Computed values

formula, symmetry, system, functional, remark, Huang–Rhys factor S for relaxation in charge state -2 from the geometry of charge state -1
α-Al2O3, R-3c, "interstitial Fe, net spin 1 μB at charge -1 and 2 μB at charge -2", HISS, one charge is never the lowest (negative U); the spin is unsure; a lower electronic state was found; one vibration describes it poorly; from an extrapolated curve; such values missed their lab check, 59